a substitutional nitrogen impurity (N_O) in low-density (4.75 g cm⁻³) amorphous InGaZnO₄ (defect charge -1, nitride anion with one Zn–N bond of 2.09 Å and three In–N bonds of 2.17, 2.18 and 2.29 Å) was studied in r2SCAN meta-GGA (remark: a learned potential made the glass), where its harmonic frequency of the defect's highest localized mode with the host clamped equals 543 cm⁻¹ and its Bader charge of that N equals -1.47 e.